DFT results

SevenNet-0 (machine-learned potential) gives MgSiO3 ilmenite an E_f of -2.73 eV atom⁻¹. Measurements on it find a formation enthalpy of -3.128 eV/atom (akimotoite, 298 K). DFT-r2SCAN gives Zr2Mo3WN6 (space group Cm) an E_f of -0.85 eV atom⁻¹. PET-MAD-S 1.6 (machine-learned potential) predicts that Hf4TiC5 (space group C2/m) has an E_f of -1.09 eV atom⁻¹. DFT (LDA) predicts that Si3GeSn2 (space group P3m1) (remark: doubtful: it includes the strain energy of another functional's geometry) has an E_f of 0.16 eV atom⁻¹. optB88-vdW gives a free-standing 2D crystal of ScInSe3 (space group P3m1) (1 monolayer) (remark: doubtful: it includes the strain energy of another functional's geometry) an E_f of -1.08 eV atom⁻¹. PET-OMat-S (machine-learned potential) predicts that ZrSnSe4 (space group P2/m) (remark: doubtful: it includes the strain energy of another functional's geometry) has an E_f of -0.77 eV atom⁻¹. DFT-PBE gives half-Heusler ScAuSn (space group F-43m) (remark: doubtful: it includes the strain energy of another functional's geometry) an E_f of -0.77 eV atom⁻¹. DFT-PBE gives iridarsenite (IrAs2) (space group P21/c) (remark: doubtful: it includes the strain energy of another functional's geometry) an E_f of -0.45 eV atom⁻¹. r²SCAN+D3(BJ) gives Li2ClF (space group P4/mmm) an E_f of -2.48 eV atom⁻¹. DFT-r2SCAN gives antifluorite Na2Se (space group Fm-3m) an E_f of -1.27 eV atom⁻¹. Experimentally, Na2Se (Fm-3m) has a formation enthalpy of -1.186 eV/atom. PET-OMat-S (machine-learned potential) predicts that a free-standing 2D crystal of TlGaSeTe (space group P-3m1) (1 monolayer) (remark: doubtful: it includes the strain energy of another functional's geometry) has an E_f of -0.23 eV atom⁻¹. DFT-r2SCAN gives ZrSnS4 (space group P2/m) (remark: doubtful: it includes the strain energy of another functional's geometry) an E_f of -1.08 eV atom⁻¹. DFT-PBE predicts that Li3YBi2 (space group P-3m1) has an E_f of -0.70 eV atom⁻¹. DFT-PBEsol predicts that ZrPdSn (space group F-43m) has an E_f of -0.84 eV atom⁻¹. DFT-r2SCAN predicts that In2SeS (space group P6_3mc) (remark: doubtful: it includes the strain energy of another functional's geometry) has an E_f of -0.69 eV atom⁻¹. PBE+D3(BJ) gives a free-standing 2D crystal of GeSSe (space group P3m1) (1 monolayer) an E_f of -0.17 eV atom⁻¹.